Relaxed structures from a DFT study of Ge on Al's site at the threading mixed (a+c) dislocation in AlN (P63mc)

They can include metastable forms and reference structures, such as a clean host or a free molecule. Learned potentials proposed many of the starting structures, and made any amorphous part.

The defect in the dipole's cell (Al335GeN336, charge -1), relaxed in r2SCAN:
672
Lattice="18.421 -18.8895 1.8583 18.7425 18.8895 -2.6399 0 0 9.9566" pbc="T T T"
N 22.9 11.658 -1.53
Al 27.487 7.232 -1.395
N 19.835 11.707 -1.405
N 16.698 11.78 -1.446
Al 25.939 9.852 -1.258
N 21.581 14.379 -1.252
Al 13.486 9.973 -1.189
N 18.501 14.434 -1.197
N 15.32 14.598 -1.242
Al 24.434 7.206 -1.074
Al 26.068 4.572 -1.041
Al 15.105 7.223 -1.016
Al 22.876 9.873 -0.99
Al 24.468 12.52 -1.004
Al 18.253 7.229 -0.889
Al 21.365 7.206 -0.909
Al 16.643 9.947 -0.943
Al 19.784 9.904 -0.883
Al 15.121 12.722 -0.906
N 20.412 17.108 -0.934
N 17.335 17.183 -0.884
Al 27.889 2.009 -0.776
Al 16.83 4.528 -0.809
Al 19.953 4.527 -0.777
Al 23.034 4.52 -0.846
Al 18.304 12.617 -0.76
Al 21.413 12.573 -0.8
Al 24.839 1.845 -0.689
Al 34.485 0.985 -0.591
Al 31.392 1.229 -0.643
Al 18.674 1.828 -0.59
Al 21.76 1.823 -0.616
Al 29.567 -0.542 -0.518
Al 20.1 15.293 -0.535
Al 16.999 15.362 -0.514
Al 26.636 -0.818 -0.433
N 31.88 4.679 -0.268
Al 18.932 18.022 -0.214
Al 9.446 0.458 -0.071
Al 33.415 3.701 -0.06
Al 28.485 -3.523 -0.048
N 7.093 4.406 -0.019
Al 6.56 0.78 0.065
Al 3.503 0.869 0.087
Al 13.178 -3.68 0.239
N 8.825 7.076 0.276
Al 30.257 -6.186 0.381
Al 5.431 3.536 0.395
N 28.993 4.629 0.352
N 10.378 9.864 0.394
N 10.377 4.264 0.468
N 27.443 7.243 0.484
N 8.728 -4.67 0.647
Al 8.623 3.434 0.598
N 11.965 7.112 0.625
N 25.902 9.877 0.627
Al 11.768 -6.375 0.72
Al 7.188 6.199 0.688
N 13.52 9.963 0.729
N 7.177 -7.279 0.805
Al 30.566 3.848 0.764
N 26.055 4.554 0.84
N 24.416 7.208 0.813
N 13.677 4.416 0.95
Al 29.022 6.389 0.906
N 15.124 7.206 0.898
N 22.856 9.886 0.902
N 24.423 12.558 0.884
Al 10.256 -9.024 0.99
Al 10.28 -3.876 1.013
N 32.671 -1.553 1.047
N 23.043 4.508 1.047
Al 10.363 6.125 1.02
N 18.267 7.219 1.015
N 21.366 7.202 0.987
N 16.664 9.942 0.964
N 19.784 9.906 1.017
N 15.175 12.739 1.008
N 27.931 1.943 1.111
N 16.851 4.505 1.1
N 19.97 4.512 1.124
Al 11.934 8.98 1.15
Al 27.475 8.999 1.054
N 18.31 12.627 1.144
N 21.389 12.597 1.097
Al 8.749 -6.418 1.216
N 5.837 -4.578 1.185
N 24.862 1.822 1.211
N 34.502 1.067 1.307
N 31.406 1.413 1.251
N 12.501 1.615 1.322
N 15.603 1.769 1.305
N 18.695 1.809 1.312
N 21.781 1.807 1.284
Al 25.984 6.339 1.317
Al 13.502 11.828 1.302
N 29.561 -0.552 1.361
Al 27.626 3.734 1.397
Al 13.555 6.268 1.398
Al 15.067 9.044 1.443
Al 24.412 8.981 1.381
N 20.099 15.331 1.362
N 17.098 15.388 1.381
N 7.804 -1.97 1.508
N 20.506 -0.901 1.514
N 23.581 -0.896 1.488
N 26.644 -0.842 1.464
Al 12.159 3.447 1.528
Al 22.927 6.305 1.546
N 4.743 -1.835 1.626
N 11.319 -1.332 1.632
N 14.347 -0.99 1.632
N 17.428 -0.912 1.559
Al 24.614 3.629 1.637
Al 16.708 6.328 1.588
Al 19.834 6.319 1.632
Al 18.216 9.025 1.584
Al 21.333 8.99 1.562
Al 22.921 11.648 1.558
Al 16.692 11.743 1.609
N 22.323 -14.391 1.719
N 19.209 -14.337 1.749
Al 7.397 -3.751 1.743
N 19.222 -3.609 1.74
N 22.302 -3.614 1.703
N 25.396 -3.592 1.737
Ge 32.21 -3.349 1.676
Al 34.308 -0.761 1.707
Al 15.318 3.592 1.706
Al 21.545 3.615 1.744
Al 19.84 11.684 1.673
N 18.919 18.071 1.682
Al 31.32 -0.495 1.811
N 9.418 0.488 1.792
Al 18.445 3.622 1.766
N 33.389 3.794 1.813
Al 21.593 14.354 1.833
N 16.154 -14.268 1.914
N 20.927 -11.688 1.874
N 24.071 -11.746 1.918
N 22.534 -9.025 1.915
N 20.92 -6.316 1.857
N 24.033 -6.327 1.872
N 16.164 -3.629 1.86
N 28.505 -3.494 1.861
Al 23.364 0.918 1.919
Al 26.464 0.984 1.858
Al 29.554 1.348 1.918
Al 18.553 14.396 1.884
Al 15.506 14.502 1.881
Al 18.845 -17.975 1.991
N 17.833 -11.643 1.986
N 19.421 -8.991 1.956
N 25.674 -9.048 2.014
N 17.832 -6.305 1.957
N 27.172 -6.286 2.004
Al 4.413 -3.644 2.004
N 6.569 0.819 1.954
Al 14.126 0.841 2.004
N 3.522 0.899 1.985
Al 17.192 0.905 1.981
Al 20.274 0.912 1.96
N 16.339 -8.977 2.139
N 13.152 -3.756 2.105
Al 28.263 -1.656 2.139
Al 33.036 2.014 2.079
Al 20.409 17.078 2.145
Al 20.733 -15.296 2.234
N 14.775 -6.339 2.19
Al 19.005 -1.797 2.195
Al 22.083 -1.798 2.158
Al 25.17 -1.768 2.152
Al 11.178 0.527 2.175
Al 17.351 17.147 2.186
Al 17.665 -15.255 2.326
N 14.769 -11.605 2.267
N 30.323 -6.245 2.294
Al 15.941 -1.819 2.278
Al 9.489 -1.477 2.337
Al 6.356 -1.016 2.293
N 5.453 3.57 2.301
Al 22.469 -12.62 2.424
Al 17.728 -4.503 2.446
Al 20.789 -4.506 2.357
Al 23.883 -4.503 2.358
Al 12.898 -1.967 2.397
Al 3.262 -0.922 2.365
Al 19.371 -12.58 2.464
Al 20.975 -9.904 2.506
Al 24.092 -9.938 2.532
N 13.267 -8.974 2.462
Al 19.394 -7.199 2.516
Al 22.487 -7.216 2.468
Al 25.618 -7.212 2.541
Al 27.002 -4.441 2.458
N 8.639 3.439 2.489
N 30.426 3.727 2.537
Al 17.896 -9.878 2.625
N 11.718 -6.345 2.598
N 7.213 6.215 2.596
Al 16.317 -12.536 2.663
N 11.727 -11.601 2.687
Al 27.227 -9.97 2.71
Al 16.34 -7.201 2.696
Al 14.716 -4.55 2.655
Al 30.096 -4.389 2.656
Al 8.198 1.598 2.653
Al 5.119 1.743 2.67
Al 2.039 1.806 2.689
Al 28.752 -7.175 2.768
N 10.155 -3.663 2.783
Al 31.964 4.62 2.843
N 28.958 6.362 2.786
Al 14.84 -9.855 2.894
N 10.207 -9 2.871
N 10.417 6.121 2.942
N 27.426 8.978 2.937
Al 13.297 -7.211 3.02
Al 7.097 4.373 3.045
Al 13.298 -12.486 3.063
N 8.695 -6.365 3.095
Al 11.711 -4.557 3.113
N 11.972 8.957 3.066
N 25.93 6.309 3.204
N 13.554 11.809 3.214
Al 11.789 -9.859 3.282
N 27.527 3.666 3.264
N 13.586 6.247 3.309
Al 8.799 7.078 3.339
N 24.375 8.965 3.27
N 12.142 3.452 3.421
N 22.889 6.282 3.441
N 15.094 9.032 3.355
N 22.905 11.655 3.448
Al 10.268 -7.253 3.463
N 32.703 -3.14 3.454
N 24.55 3.591 3.529
Al 29.092 4.615 3.467
N 16.708 6.31 3.494
N 19.814 6.3 3.532
N 18.222 9.018 3.488
N 21.317 8.984 3.458
Al 10.361 9.891 3.46
N 16.722 11.747 3.521
N 7.303 -3.666 3.608
N 34.361 -0.641 3.589
N 15.299 3.568 3.613
N 21.499 3.584 3.644
Al 10.416 4.298 3.551
Al 27.488 7.231 3.583
N 19.846 11.699 3.572
N 31.354 -0.491 3.675
N 18.413 3.596 3.67
Al 11.946 7.134 3.684
Al 25.94 9.852 3.721
N 21.598 14.376 3.728
Al 8.851 -4.629 3.764
N 23.316 0.882 3.82
N 26.42 0.946 3.761
N 29.527 1.303 3.806
Al 13.487 9.971 3.783
N 18.55 14.42 3.79
N 15.488 14.481 3.774
N 18.865 -17.936 3.891
Al 7.228 -7.264 3.902
N 4.363 -3.597 3.894
N 14.1 0.804 3.899
N 17.157 0.87 3.88
N 20.231 0.879 3.861
Al 26.069 4.572 3.938
Al 24.435 7.206 3.904
N 28.251 -1.691 4.036
N 11.16 0.555 4.049
N 33.037 2.073 3.966
Al 13.653 4.463 4.011
Al 15.105 7.221 3.962
Al 16.653 9.93 4.036
Al 22.878 9.871 3.989
Al 24.47 12.52 3.975
N 20.425 17.103 4.049
N 20.75 -15.267 4.135
N 18.964 -1.831 4.094
N 22.046 -1.829 4.059
N 25.143 -1.8 4.055
Al 32.791 -1.476 4.127
Al 23.035 4.519 4.132
Al 18.256 7.223 4.09
Al 21.366 7.204 4.07
Al 19.788 9.898 4.097
Al 15.154 12.655 4.081
N 17.352 17.168 4.099
N 17.671 -15.214 4.218
N 15.899 -1.859 4.173
N 9.435 -1.376 4.238
N 6.306 -0.961 4.195
Al 27.887 2.013 4.207
Al 16.83 4.527 4.17
Al 19.954 4.525 4.202
Al 18.314 12.604 4.215
Al 21.417 12.571 4.178
N 22.478 -12.599 4.326
Al 5.86 -4.602 4.282
N 17.684 -4.532 4.339
N 20.756 -4.529 4.256
N 23.865 -4.526 4.263
N 12.88 -2.022 4.275
N 3.223 -0.872 4.264
Al 31.397 1.271 4.345
Al 24.841 1.844 4.29
N 19.369 -12.558 4.359
N 20.965 -9.897 4.404
N 24.097 -9.935 4.439
N 19.365 -7.209 4.412
N 22.473 -7.225 4.371
N 27.007 -4.465 4.368
Al 29.604 -0.53 4.446
Al 34.536 1.048 4.405
Al 12.504 1.685 4.392
Al 15.588 1.802 4.379
Al 18.675 1.827 4.389
Al 21.762 1.822 4.362
Al 20.12 15.288 4.45
N 16.3 -12.507 4.549
N 17.872 -9.87 4.517
N 25.619 -7.227 4.454
N 14.652 -4.586 4.539
N 30.137 -4.412 4.545
Al 26.655 -0.817 4.548
N 8.15 1.661 4.543
Al 17.065 15.34 4.485
Al 17.378 -17.023 4.616
N 27.25 -9.982 4.625
N 16.295 -7.214 4.584
Al 7.755 -2.045 4.608
Al 17.416 -0.888 4.637
Al 20.493 -0.885 4.592
Al 23.575 -0.88 4.567
N 5.083 1.79 4.569
N 2.007 1.852 4.588
N 28.778 -7.195 4.681
Al 4.722 -1.867 4.705
Al 11.292 -1.21 4.728
Al 14.336 -0.946 4.708
N 31.875 4.689 4.71
Al 19.248 -14.367 4.83
Al 22.345 -14.417 4.794
N 14.8 -9.857 4.779
Al 19.215 -3.592 4.82
Al 22.295 -3.598 4.779
Al 25.402 -3.572 4.813
Al 18.94 18.019 4.761
N 13.254 -12.491 4.941
N 13.238 -7.237 4.904
Al 20.919 -6.304 4.935
Al 24.028 -6.311 4.945
Al 16.166 -3.603 4.946
Al 28.583 -3.501 4.934
Al 9.448 0.458 4.907
Al 33.416 3.724 4.923
Al 16.214 -14.304 5.007
Al 24.068 -11.752 4.988
Al 20.944 -11.698 4.953
Al 19.435 -8.988 5.038
Al 22.534 -9.019 4.99
Al 17.841 -6.292 5.041
N 11.623 -4.636 4.981
Al 6.565 0.78 5.044
N 7.096 4.409 4.96
Al 17.87 -11.656 5.072
Al 25.662 -9.037 5.083
Al 27.163 -6.262 5.076
Al 3.512 0.871 5.065
N 11.741 -9.878 5.163
Al 16.368 -8.975 5.228
Al 13.179 -3.68 5.218
N 10.208 -7.283 5.342
Al 14.797 -6.319 5.284
Al 30.307 -6.117 5.346
N 28.985 4.635 5.328
N 8.828 7.083 5.254
Al 14.825 -11.624 5.361
Al 5.434 3.537 5.373
N 10.377 4.266 5.445
N 10.391 9.884 5.368
N 27.44 7.246 5.462
Al 13.31 -8.986 5.556
N 8.73 -4.67 5.624
Al 8.624 3.435 5.576
N 11.964 7.112 5.602
N 25.9 9.879 5.605
Al 11.769 -6.375 5.698
Al 30.559 3.87 5.745
Al 7.191 6.202 5.665
N 13.516 9.951 5.704
Al 11.786 -11.627 5.786
N 7.179 -7.28 5.783
N 26.056 4.553 5.819
N 24.415 7.209 5.791
N 13.677 4.415 5.928
Al 29.018 6.394 5.885
N 15.124 7.204 5.876
N 16.664 9.938 5.946
N 22.854 9.889 5.881
N 24.418 12.56 5.863
Al 10.257 -9.024 5.968
Al 10.282 -3.875 5.992
N 32.734 -1.47 6.006
N 23.043 4.508 6.025
Al 10.363 6.125 5.998
N 18.267 7.218 5.994
N 21.365 7.204 5.965
Al 27.473 9.002 6.032
N 19.781 9.91 5.996
N 15.154 12.678 5.989
N 27.934 1.942 6.093
N 16.851 4.505 6.078
N 19.971 4.512 6.103
Al 11.932 8.978 6.129
N 18.291 12.628 6.118
N 21.38 12.6 6.075
Al 8.75 -6.418 6.195
N 5.843 -4.579 6.163
Al 32.523 -3.294 6.157
N 31.417 1.403 6.243
N 24.865 1.821 6.19
N 29.584 -0.559 6.325
N 34.529 1.073 6.312
N 12.502 1.615 6.3
N 15.603 1.769 6.283
N 18.695 1.808 6.291
N 21.782 1.806 6.263
Al 25.983 6.34 6.295
Al 13.497 11.801 6.284
N 20.042 15.327 6.347
N 26.661 -0.845 6.444
Al 27.626 3.733 6.378
Al 13.554 6.268 6.377
Al 15.066 9.041 6.421
Al 24.41 8.982 6.36
N 16.935 15.367 6.376
N 17.367 -16.957 6.516
N 7.807 -1.971 6.487
N 17.43 -0.912 6.537
N 20.509 -0.901 6.492
N 23.589 -0.897 6.466
Al 12.159 3.447 6.507
Al 22.927 6.306 6.524
Al 21.331 8.993 6.541
Al 22.914 11.652 6.537
N 4.749 -1.836 6.606
N 11.319 -1.333 6.611
N 14.348 -0.991 6.61
Al 24.614 3.628 6.615
Al 16.708 6.327 6.566
Al 19.834 6.319 6.611
Al 18.215 9.025 6.564
Al 16.683 11.743 6.6
N 22.327 -14.389 6.698
N 19.217 -14.329 6.726
Al 7.4 -3.751 6.722
N 19.226 -3.608 6.718
N 22.312 -3.614 6.681
N 25.429 -3.592 6.715
Al 34.332 -0.75 6.701
Al 15.318 3.592 6.685
Al 18.446 3.622 6.745
Al 21.545 3.615 6.723
Al 19.829 11.693 6.651
N 18.873 18.058 6.657
N 20.923 -6.315 6.835
N 16.165 -3.629 6.838
N 28.623 -3.499 6.844
Al 31.338 -0.509 6.801
N 9.419 0.488 6.769
Al 26.467 0.981 6.837
N 33.39 3.799 6.792
Al 21.56 14.358 6.812
Al 15.241 14.477 6.759
N 16.158 -14.259 6.894
N 20.93 -11.685 6.852
N 24.073 -11.743 6.896
N 19.423 -8.99 6.934
N 22.537 -9.023 6.894
N 17.834 -6.304 6.935
N 24.042 -6.325 6.851
N 6.571 0.818 6.933
Al 20.275 0.912 6.938
Al 23.366 0.917 6.896
Al 29.561 1.335 6.888
Al 18.464 14.397 6.864
Al 18.863 -17.964 6.967
N 17.835 -11.64 6.964
N 25.679 -9.042 6.993
N 27.188 -6.28 6.987
Al 4.42 -3.645 6.985
Al 14.127 0.841 6.982
N 3.527 0.898 6.964
Al 17.192 0.905 6.959
N 16.339 -8.976 7.117
N 13.151 -3.756 7.084
Al 22.088 -1.798 7.135
Al 25.181 -1.768 7.128
Al 28.29 -1.665 7.112
Al 33.039 2.018 7.052
Al 20.38 17.078 7.123
Al 20.738 -15.292 7.212
N 14.769 -11.602 7.245
N 14.775 -6.339 7.168
Al 19.007 -1.797 7.173
Al 11.178 0.526 7.153
Al 17.299 17.127 7.173
Al 17.676 -15.238 7.308
N 30.391 -6.181 7.266
Al 20.794 -4.505 7.334
Al 23.901 -4.501 7.334
Al 15.942 -1.819 7.256
Al 9.489 -1.477 7.316
Al 6.358 -1.017 7.272
Al 3.266 -0.922 7.345
N 5.454 3.569 7.28
Al 19.375 -12.575 7.442
Al 22.471 -12.618 7.402
N 13.266 -8.972 7.44
Al 22.493 -7.213 7.447
Al 17.73 -4.502 7.424
Al 27.065 -4.432 7.43
Al 12.899 -1.966 7.375
Al 20.977 -9.901 7.484
Al 24.096 -9.935 7.51
Al 19.396 -7.197 7.495
Al 25.629 -7.205 7.524
N 8.64 3.438 7.468
N 30.424 3.732 7.514
Al 16.319 -12.528 7.642
Al 17.897 -9.875 7.604
N 11.717 -6.344 7.576
Al 14.716 -4.549 7.634
Al 8.199 1.597 7.631
Al 5.12 1.742 7.649
N 7.212 6.212 7.574
N 11.725 -11.597 7.666
Al 27.236 -9.958 7.685
Al 16.341 -7.2 7.674
Al 28.787 -7.136 7.736
Al 2.042 1.804 7.668
N 8.823 8.896 7.741
N 10.205 -8.997 7.849
N 10.152 -3.663 7.762
Al 31.964 4.62 7.824
N 28.957 6.363 7.765
Al 14.839 -9.851 7.872
Al 30.302 -4.353 7.875
N 10.417 6.118 7.921
N 27.425 8.979 7.916
Al 13.296 -12.477 8.043
Al 13.297 -7.209 7.999
N 32.161 -3.442 7.979
Al 7.097 4.371 8.023
N 11.971 8.952 8.048
N 8.693 -6.363 8.074
Al 11.709 -4.557 8.092
N 27.528 3.666 8.244
N 25.93 6.31 8.182
N 24.373 8.966 8.249
N 13.533 11.808 8.202
Al 11.788 -9.856 8.26
N 13.586 6.246 8.287
Al 8.796 7.071 8.315
N 15.091 9.035 8.333
Al 10.265 -7.251 8.442
N 12.143 3.451 8.4
Al 29.093 4.615 8.448
N 22.887 6.283 8.419
N 21.313 8.988 8.437
Al 10.349 9.869 8.435
N 24.549 3.591 8.507
Al 10.416 4.296 8.529
N 16.708 6.312 8.472
N 19.811 6.304 8.511
N 18.215 9.029 8.468
N 7.294 -3.665 8.588
N 34.229 -0.771 8.584
N 15.299 3.568 8.591
N 18.413 3.596 8.648
N 21.497 3.585 8.622
Al 8.845 -4.628 8.744
N 31.31 -0.558 8.671
N 26.416 0.946 8.739
Al 11.947 7.13 8.664
N 20.229 0.879 8.839
N 23.313 0.884 8.798
N 29.524 1.284 8.776
N 18.873 -17.938 8.87
Al 7.224 -7.262 8.881
N 4.342 -3.597 8.875
N 14.1 0.804 8.877
N 17.156 0.871 8.858
N 33.019 2.047 8.928
N 22.039 -1.829 9.036
N 25.126 -1.799 9.03
N 28.222 -1.704 9.014
N 11.158 0.554 9.028
Al 13.653 4.462 8.989
N 20.752 -15.268 9.114
N 18.961 -1.831 9.072
Al 32.619 -1.718 9.082
N 17.676 -15.211 9.202
N 20.749 -4.53 9.233
N 23.843 -4.529 9.236
N 15.898 -1.859 9.151
N 9.432 -1.375 9.216
N 6.297 -0.962 9.174
N 3.204 -0.875 9.243
N 19.37 -12.557 9.338
N 22.478 -12.6 9.304
N 22.47 -7.227 9.349
Al 5.847 -4.599 9.262
N 17.681 -4.532 9.317
N 26.942 -4.473 9.33
N 12.879 -2.022 9.253
N 20.965 -9.898 9.383
N 24.095 -9.938 9.417
N 19.364 -7.209 9.39
N 25.612 -7.232 9.433
Al 12.503 1.685 9.371
Al 15.587 1.802 9.357
N 16.301 -12.505 9.527
N 17.872 -9.87 9.495
N 14.651 -4.586 9.517
Al 23.565 -0.877 9.545
N 8.147 1.66 9.522
N 5.077 1.788 9.547
Al 17.393 -17.018 9.604
N 16.294 -7.214 9.562
N 28.756 -7.24 9.645
N 29.93 -4.537 9.607
Al 7.75 -2.044 9.587
Al 17.414 -0.887 9.615
Al 20.489 -0.884 9.57
N 1.992 1.846 9.567
Al 4.709 -1.866 9.684
Al 11.29 -1.21 9.706
Al 14.335 -0.946 9.686
Al 19.251 -14.365 9.811
Al 22.346 -14.418 9.772
N 14.799 -9.857 9.758
Al 19.211 -3.592 9.798
Al 22.284 -3.598 9.756
Al 25.368 -3.573 9.785
N 13.253 -12.489 9.92
Al 20.944 -11.698 9.931
N 13.238 -7.237 9.882
Al 20.917 -6.304 9.913
Al 24.023 -6.312 9.922
Al 16.165 -3.603 9.924
Al 16.215 -14.302 9.987
Al 24.068 -11.754 9.965
Al 19.435 -8.988 10.016
Al 22.533 -9.02 9.968
Al 17.841 -6.292 10.019
Al 27.16 -6.266 10.04
N 11.623 -4.636 9.959
Al 17.87 -11.655 10.051
N 11.74 -9.877 10.141
Al 25.66 -9.041 10.059
Al 16.368 -8.975 10.206
Al 14.825 -11.624 10.34
N 10.207 -7.282 10.321
Al 14.797 -6.319 10.263
Al 13.31 -8.985 10.535
Al 11.786 -11.626 10.765
N 17.335 -16.99 11.496
